First-principles data

At the PBE0@PBE level, an atomically thin sheet of ordered W₀.₅Mo₀.₅Te₂ (space group #12) (N = 2 layers) shows a theoretical E_gap of 2.05 eV.